Simulation summary

At the scalar-relativistic LDA level, a pair of neutral Na and K atoms in vacuum (lowest-energy spin-unrestricted solution found) (remark: unlike r2SCAN's) shows a N↑ − N↓ at 0.35 Å separation of 0.00 and a N↑ − N↓ at 0.7 Å separation of 0.00.

According to scalar-relativistic r2SCAN, a pair of neutral Mn and Mo atoms in vacuum (lowest-energy spin-unrestricted solution found) has a N↑ − N↓ at 1.5 Å separation of 1.

According to scalar-relativistic MP2, a pair of neutral Ni and Pt atoms in vacuum (lowest-energy spin-unrestricted solution found) (remark: less sure, as one determinant describes the pair poorly; unlike r2SCAN's) has a N↑ − N↓ at 1.5 Å separation of 0.00 and a N↑ − N↓ at 2 Å separation of 0.00.

At the scalar-relativistic LDA level, a pair of neutral Nb and Lu atoms in vacuum (lowest-energy spin-unrestricted solution found) (remark: unlike r2SCAN's) shows a N↑ − N↓ at 1.4 Å separation of 2, a N↑ − N↓ at 1.5 Å separation of 2, a N↑ − N↓ at 1.6 Å separation of 2 and a N↑ − N↓ at 1.8 Å separation of 2.